Calculated properties

A Zn atom (bonded to 4 O at 1.91 to 2.04 Å) in amorphous InGaZnO_x (In/Ga/Zn molar ratio 2/1/3) (defect-free, quenched sample 5) was studied in r2SCAN with semicore states (remark: such values missed their lab check; a learned potential made the glass), where its nuclear quadrupole coupling constant C_Q of ⁶⁷Zn equals -20.1 MHz.
O interstitial near SiO$_2$ on polar-face 4H-SiC (0.4 Å into the amorphous SiO2 from interface 2, the C face, (000-1), of 4H-SiC against SiO2, bonded to 1 C + 1 Si at charge +1, bonded to 3 Si at charge -2) was studied in HSE06 hybrid DFT (remark: one site in one model; one charge is only metastable; this method missed its lab check; includes rebonding), where its ΔQ = (Σ m$_i$ ΔR_i²)^½ between charge states 0 and -2 equals 9.4 amu^½ Å.